First-principles data

Calculations on holes in As2Se3 (R-3m) with r2SCAN + spin-orbit coupling (remark: The undoped crystal's own electrons and holes change the coefficient by 10 μV/K or more up to 10¹⁸ per cm³ at 600 K and up to 10¹⁹ at 900 K, and the second set's often at heavier doping and lower temperature too. Those values, of which some even have their sign reversed, hang on the gap, and on giving electrons and holes the same relaxation time. r2SCAN usually makes a gap too narrow. HSE06 gives these bands a gap of 0.74 eV) yield a max. power factor/τ (T = 300 K) of 25 ×10¹⁰ W/(m K² s), a max. power factor/τ (T = 600 K) of 60 ×10¹⁰ W/(m K² s) and a max. power factor/τ (T = 900 K) of 90 ×10¹⁰ W/(m K² s).